## gallium nitride (P63/mmc)
DFT (LDA) results
energy relative to the wurtzite structure: 584.4 meV/atom

## rock-salt CdS (Fm-3m)
DFT-r2SCAN results
remark: doubtful: it includes the strain energy of another functional's geometry
energy relative to the wurtzite structure: 86.47 meV/atom

## body-centered tetragonal zinc oxide
MACE-MPA-0+D3(BJ) (machine-learned potential) results
energy relative to the wurtzite structure: 40.34 meV/atom

## zincblende indium nitride
PBE+D3(BJ) results
energy relative to the wurtzite structure: 9.25 meV/atom